Calculated properties

| Compound | System | Theory | Hirshfeld partial charge on vanadium [e] | Lowest Hirshfeld partial charge on any Cl atom [e] | max. Hirshfeld charge on one Cl atom [e] | Hirshfeld charge on the trimethylsiloxo ligand [e] | Hirshfeld Nα − Nβ for the V atom | Hirshfeld spin population per Cl atom |
|---|---|---|---|---|---|---|---|---|
| gaseous VCl3(OSiMe3)⁻ | triplet, anion of: trichloro(trimethylsiloxo)vanadium | ωB97X-D3(BJ) | 0.31 | -0.33 | -0.30 | -0.36 | 1.80 | 0.05 |